DFT results

formula  symmetry  case  theory  remark  result
TiSc₃N₄  Cmmm, #65  neutral antisite Ti on the Sc sublattice (TiSc) (site 1 of 2), 32-atom cell  HSE03  -  density of states within about 0.4 eV of the Fermi level 0.184 states/eV per atom
Ti₅Mg  P-6m2, #187  neutral vacant Ti site (VTi) (site 2 of 3), 24-atom cell  r2SCAN+rVV10  -  density of states within about 0.4 eV of the Fermi level 1.125 states/eV per atom
GaZn₂Ir₄Mg  P4/mmm, #123  neutral vacant Zn site (VZn) (site 1 of 2), 32-atom cell  GGA-PBEsol  -  density of states within about 0.4 eV of the Fermi level 0.733 states/eV per atom
Zn₃Cu₂Ni  P4/mmm, #123  -  LDA (VWN)  -  density of states within about 0.4 eV of the Fermi level 0.344 states/eV per atom
4Hb-tantalum disulphide  -  Pd substitutional on Ta (PdTa) (site 1 of 2), 1 in 12  HISS  -  density of states within about 0.4 eV of the Fermi level 0.393 states/eV per atom
Al₄CoRh₂  P4/mmm, #123  neutral interstitial Ar (Arᵢ), 28-atom cell  r²SCAN  -  density of states within about 0.4 eV of the Fermi level 0.344 states/eV per atom
Ge₇Si₄C  Cm, #8  neutral antisite Si on the Ge sublattice (SiGe) (site 4 of 7), 36-atom cell  GFN1-xTB (tight binding)  -  density of states within about 0.4 eV of the Fermi level 0.139 states/eV per atom
Au₂Ti  I4/mmm, #139  -  WC  -  density of states within about 0.4 eV of the Fermi level 0.711 states/eV per atom; spin polarisation near the Fermi level 21.72 %; largest spin moment on one atom 0.257 μB
Al₄Cr₂Zr  I4/mmm, #139  neutral vacant Zr site (VZr), 28-atom cell  LDA  doubtful: the cells may differ in a second way, such as a distortion that only some of them made, so their differences needn't come from the stated change  density of states within about 0.4 eV of the Fermi level 0.726 states/eV per atom
TiZr₅N₆  C2/m, #12  Hf substitutional on Zr (HfZr) (site 1 of 3), 1 in 15  GGA-PBEsol  -  density of states within about 0.4 eV of the Fermi level 0.372 states/eV per atom
Hf4C3O  Cmmm  B substituting for C (site 1 of 2), 1 in 12  HSE  -  density of states within about 0.4 eV of the Fermi level 0.187 states/eV per atom
Cu3Au-type SnPt₃  -  -  rMS-RPBEl  -  density of states within about 0.4 eV of the Fermi level 0.347 states/eV per atom
Al₆Cu₂Mo₃Nb  P3m1, #156  -  HSE  -  density of states within about 0.4 eV of the Fermi level 0.305 states/eV per atom
Ni₃IrSc₂  R-3m, #166  La substitutional on Sc (LaSc), 1 in 8  GGA-PBEsol  -  density of states within about 0.4 eV of the Fermi level 0.854 states/eV per atom
CuIr₅MoW₅  Pm, #6  neutral vacant W site (VW) (site 1 of 5), 24-atom cell  GGA-PBEsol  -  density of states within about 0.4 eV of the Fermi level 0.736 states/eV per atom
Ga₃Zn₄Ba₂Ge  C222, #21  Al substitutional on Ga (AlGa) (5-fold site), 1 in 9  HSE  -  density of states within about 0.4 eV of the Fermi level 0.377 states/eV per atom